Compound & Case & Theory & Remark & Result \\
\hline
AlN(0001) with H2O adsorbed on a quarter of the first-layer Al atoms and OH on all the others & Si atom (bonded to 4 Cl, and to O of the surface) of intact adsorbed SiCl4, coverage 1.00 per nm² & PBEsol ΔSCF on r2SCAN+rVV10 geometries & its lab check passed, but had no case like this; the slab has an unscreened polarization field; the surface is metastable, as it has a lower form; partly dissociated, with a bond stretched by over 18%; the slab's own field lowers the top's lines by roughly 0.55 eV against the substrate's; a bond of the surface opens & E_B(Si 2p3/2) (adsorbate-free surface E_vac = 0, calibrated to one experimental line) 107.76 eV \\
an N dangling bond (backed by two Si) near the interface of Si3N4 on Si(001) & 1.6 Å into the amorphous Si3N4 from interface 1, total charge -1, reaction: N-H + H in a bond of the channel → bare N + H2 & r2SCAN & one path at one site in one model; the bonds that change differ from those named; only H's modes are counted; not checked against measurements & zero-point energy correction to the forward activation energy, with hydrogen -0.185 eV; zero-point correction to the forward migration or reaction barrier for ²H -0.131 eV; zero-point shift of the backward barrier, protium -0.083 eV; ZPVE correction to the reverse reaction barrier with D -0.059 eV; zero-point energy contribution to ΔE of reaction, with hydrogen -0.102 eV; zero-point energy contribution to ΔE of reaction, with deuterium -0.072 eV \\
gaseous Zr(OMe)4(NH3) & name: amminetetramethoxozirconium & binary-encounter-Bethe (BEB) theory on G0W0 levels//ωB97X-D3(BJ) & not checked against measurements & rate coefficient for ionization by electron impact (Maxwell–Boltzmann distribution, k_BT_e = 2 eV) 7.4e-16 m³/s; rate coefficient for ionization by electron impact (Maxwell–Boltzmann distribution, k_BT_e = 3 eV) 5.8e-15 m³/s; rate coefficient for ionization by electron impact (Maxwell–Boltzmann distribution, k_BT_e = 5 eV) 3.7e-14 m³/s; rate coefficient for ionization by electron impact (Maxwell–Boltzmann distribution, k_BT_e = 10 eV) 1.9e-13 m³/s \\
HfF4(100) & reaction Hf* + 4 F* + DME(g) → Hf vacancy + HfF4(DME)(g) (DME = 1,2-dimethoxyethane) at a top Hf atom (originally bonded to 6 F), 1.52 nm² cell & RPBE//r2SCAN+rVV10 & not checked against measurements & ΔE_overall per atom removed 0.32 eV \\
HfO2(-111) (monoclinic), bare slab with 10.7 HCl per nm² added & recoil ejection of HCl from the surface, kick along the outward normal to the group HCl as a whole, which has no covalent bonds to the surface and whose Cl lies 2.95 Å below the highest atom, 1.31 nm² cell at 0 K & r2SCAN molecular dynamics & not checked against measurements & estimated outward kinetic energy of the ejected HCl after a recoil of 0.516 eV 0.12 eV; estimated outward kinetic energy of the ejected HCl after a recoil of 0.86 eV 0.49 eV \\
non-crystalline Ga-Zn oxide of metal composition Ga:Zn = 5:1 & O atom (bonded to 2 Ga and 1 Zn at 1.81 to 1.93 Å), defect-free, quenched sample 8 & LAK on r2SCAN geometries & such values missed their lab check; a learned potential made the glass & ¹⁷O quadrupole coupling constant (C_Q) 5.24 MHz \\
SiH2I2 adsorption on fluorinated bixbyite In2O3(111), bridging F coverage 3.4 nm⁻² & coverage 0.56 per nm², intact & RPBE-D3//r2SCAN+rVV10 & not checked against measurements; partly dissociated, with a bond stretched by over 18%; at best metastable, as a reacted form is lower in r2SCAN+rVV10; a bond of the surface opens & adsorbate binding energy E_b (more negative = stronger binding) -1.36 eV \\
Ge–Si bond cleavage in GeH(OH)2-SiH3 (a cluster model of SiGe) by aqueous F⁻ in the presence of NH4⁺ & 3 further explicit waters, etchant at 1 mol/L, its parts already together, associative path & ωB97M-V/C-PCM//B3LYP-D4 & this method missed its lab check & ΔG_PC relative to isolated reactants (T = 25 °C) 14.5 kJ mol⁻¹ \\